First-principles data

rSCAN run on Cu3Au-type Ni3Sn, Ge on the Sn site (Ge_Sn), site fraction 1/8 (remark: doubtful: it includes the strain energy of another functional's geometry) finished: ΔE_sub = -0.3 eV
HSE06 run on Ta10Ga6N in P-31m, No. 162, Ge on the Ga site (Ge_Ga), site fraction 1/12 (remark: doubtful: the average over energy may be far from the value at the Fermi level itself, and can even change the other way) finished: DOS within ~0.4 eV of E_F = 0.278 states/eV per atom
PBEsol run on L12 VNi3 in Pm-3m, No. 221 finished: magnetic moment per atom = 0.3 μB per atom
r2SCAN+rVV10+SOC run on (1 0 1)-oriented Ba4CuZn surface in P4/mmm, No. 123, film 11.5 angstroms in thickness finished: work function = 2.5 eV
LDA run on Ru2Co3, (001) slab, ~13 Å slab cut parallel to {110} of the cubic parent structure, with Ir occupying the outermost Ru sites finished: magnetic moment per atom = 0.8 μB per atom
LDA run on (11-20)-oriented RbCoBiCl6 surface in P312, No. 149, film 13.4 angstroms in thickness finished: largest atomic spin magnetic moment = 2.423 μ_B
PBEsol run on HfNb2Mo8 in C2/m, No. 12 (remark: without LO-TO splitting) finished: ω_max(Γ) = 265 1/cm
PBEsol run on molybdenum digermanide in P6_222, No. 180 finished: 589 nm reflectivity = 55.98 %, 589 nm extinction coefficient = 3.086, n(193 nm) = 1.776, 193 nm extinction coefficient = 3.591
HSE06+D3 run on AlPSiS in P3m1, No. 156, 2D sheet, 2 monolayers finished: calculated minimum direct band gap = 2.232 eV, hole effective mass m_h* harmonically averaged over directions = 2.925 m_e
rev-vdW-DF2 run on ScHfMo4 in F-43m, No. 216 finished: DOS within ~0.4 eV of E_F = 0.834 states/eV per atom
r2SCAN run on Ca2Zn3InGa4 in C222, No. 21, Zr on the Ca site (Zr_Ca), site fraction 1/6 finished: ΔE_sub = 1.1 eV
AM05 run on CaZn2GaSi in I-4m2, No. 119, Cd on the Ga site (Cd_Ga), site fraction 1/5 finished: DOS within ~0.4 eV of E_F = 0.274 states/eV per atom
Hartree-Fock run on Ba2Na2SeSF2 in Imma, No. 74 (remark: doubtful: it includes the strain energy of another functional's geometry) finished: mixing energy relative to BaNaSeF and BaNaSF in the P4/nmm structure = 3.001 meV atom⁻¹
PBEsol run on CeTeCl, (001) slab, t ≈ 8 Å, outermost Te atoms replaced with Se finished: work function = 4.7 eV
r2SCAN run on SrPd4Bi2, (001) film, about 11 Å thick (on the ordered crystal's own axes), with As for the outermost Bi finished: DOS within ~0.2 eV of E_F = 0.573 states/eV per atom
HSEsol+SOC run on (1 1 0)-oriented LaYPdCu surface in F-43m, No. 216, film 5.0 angstroms in thickness finished: DOS within ~0.2 eV of E_F = 0.649 states/eV per atom